Simulation summary

formula	system	method	remark	result
Li-Ti co-doped wurtzite AlN with 4.17% Li and 8.33% Ti on the cation sites	stress-free, one quasi-random Al42Ti4Li2N48 cell, single domain	DFT (LDA)	not checked against measurements	stress-form piezoelectric constant (e33) 1.82 C m⁻²; stress-form piezoelectric constant (e31) -0.64 C m⁻²; stress-form piezoelectric constant (e15) -0.31 C m⁻²; e31,f piezoelectric coefficient of a substrate-clamped film -1.35 C m⁻²
Mg-Hf co-doped wurtzite Al0.75Sc0.25N with 4.17% Mg and 4.17% Hf on the cation sites	stress-free, one quasi-random Al32Sc12Hf2Mg2N48 cell, single domain	DFT-HSE06	not checked against measurements	stress-form piezoelectric constant (e33) 2.41 C m⁻²; stress-form piezoelectric constant (e31) -0.71 C m⁻²; stress-form piezoelectric constant (e15) -0.27 C m⁻²; e31,f piezoelectric coefficient of a substrate-clamped film -2.13 C m⁻²
wurtzite Zn0.67Mg0.33O with 2.08% uncompensated vacancies on the oxygen sublattice	stress-free, one quasi-random Zn32Mg16O47 cell, single domain	DFT-r2SCAN	not checked against measurements	stress-form piezoelectric constant (e33) 1.34 C m⁻²; stress-form piezoelectric constant (e31) -0.60 C m⁻²; stress-form piezoelectric constant (e15) -0.42 C m⁻²; e31,f piezoelectric coefficient of a substrate-clamped film -1.29 C m⁻²
w-ZnO:Be with Be at 16.7% of cation sites	stress-free, one quasi-random Zn40Be8O48 cell, single domain	r2SCAN+rVV10	not checked against measurements	stress-form piezoelectric constant (e33) 1.21 C m⁻²; stress-form piezoelectric constant (e31) -0.62 C m⁻²; stress-form piezoelectric constant (e15) -0.48 C m⁻²; e31,f piezoelectric coefficient of a substrate-clamped film -1.20 C m⁻²
wurtzite AlN with Y on 16.7% of the cation sites	(0001) film at +2% biaxial strain, one quasi-random Al40Y8N48 cell, single domain	DFT-r2SCAN	not checked against measurements	stress-form piezoelectric constant (e33) 2.09 C m⁻²; stress-form piezoelectric constant (e31) -0.58 C m⁻²; stress-form piezoelectric constant (e15) -0.22 C m⁻²; e31,f piezoelectric coefficient of a substrate-clamped film -1.47 C m⁻²
ZrO2:Ca (Pca2₁, 3.12% cation-site substitution, 1.56% of O sites vacant for charge balance)	(001) film at -3% biaxial strain, one quasi-random Zr31CaO63 cell, single domain, axis 1 the long one and 3 along the polarization as counted from fluorite	r2SCAN+rVV10	not checked against measurements; functionals disagree widely	stress-form piezoelectric constant (e33) -0.54 C m⁻²
Hf0.5Zr0.5O2:Gd (Pca2₁, 12.5% cation-site substitution, 3.12% of O sites vacant for charge balance)	(111) film at 0% biaxial strain, one quasi-random Hf14Zr14Gd4O62 cell, single domain, axis 1 the long one and 3 along the polarization as counted from fluorite	DFT (LDA)	not checked against measurements	stress-form piezoelectric constant (e33) -0.83 C m⁻²; stress-form piezoelectric constant (e31) 0.20 C m⁻²; stress-form piezoelectric constant (e32) -1.01 C m⁻²; stress-form piezoelectric constant (e15) 0.27 C m⁻²; stress-form piezoelectric constant (e24) 0.89 C m⁻²
HfO2:Nd (Pca2₁, 6.25% cation-site substitution, 1.56% of O sites vacant for charge balance)	(001) film at -2% biaxial strain, one quasi-random Hf30Nd2O63 cell, single domain, axis 1 the long one and 3 along the polarization as counted from fluorite	r2SCAN+rVV10	not checked against measurements	stress-form piezoelectric constant (e33) -1.01 C m⁻²; stress-form piezoelectric constant (e31) -0.95 C m⁻²; stress-form piezoelectric constant (e32) -1.67 C m⁻²; stress-form piezoelectric constant (e15) -0.04 C m⁻²; stress-form piezoelectric constant (e24) 0.75 C m⁻²